1. hexagonal MoCu (P6₃/mmc): TM calculated bandgap energy 0.00 eV
2. tetragonal Ta₂CO (P4/mmm): DFT (PBEsol) V/N 10.9 Å^3/atom